Computed values

At the DFT-LDA level, Pd6FeCoAg4 in I4/mmm (remark: not the ground state; doubtful: it includes the strain energy of another functional's geometry) shows an enthalpy of mixing ΔH_mix from the P4/mmm end members Pd3FeAg2 and Pd3CoAg2 of -13.92 meV/atom.